- CsKF3 (space group P21/m): r²SCAN electron effective mass 47.00 m_e
- C9H7IN2O (space group P-1): r2SCAN+rVV10 electron effective mass 5.50 m_e
- K₂LiUTe₄ (space group #10): r2SCAN+rVV10 electron effective mass 3.30 m_e
- CsRbNa₂I₄ (space group #10): r2SCAN+rVV10 electron effective mass 0.33 m_e
- BaSrGdNbO₆ (space group #2): r²SCAN electron effective mass 0.87 m_e
- La8O8Te3Se (space group P4/mmm): r²SCAN electron effective mass 1.00 m_e
- Nd₄GeO₈ (space group #62): r²SCAN electron effective mass 0.52 m_e
- MnSbO₄ (space group #30): r2SCAN+U electron effective mass 3.40 m_e
- CuMgMn4O8 (space group P1): r2SCAN+U electron effective mass 0.88 m_e
- C₁₃H₉AlBCl₆N (space group #2): r2SCAN+rVV10 electron effective mass 4.40 m_e
- RbNa₂AlH₆ (space group #146): r²SCAN electron effective mass 0.52 m_e
- Cu₂ZnF₆ (space group #58): r²SCAN electron effective mass 33.00 m_e